With rev-vdW-DF2//r²SCAN+rVV10, we obtain for the reaction Co* + 2 HCl(g) + 2 PMe3(g) → CoCl2(PMe3)2(g) + H2(g) at the added Co atom (originally bonded to 3 Co) on Co(0001) with an adatom (cell area 1.31 nm²) (remark: not checked against measurements; another spin state is close in energy) a total reaction energy per atom removed of -2.44 eV.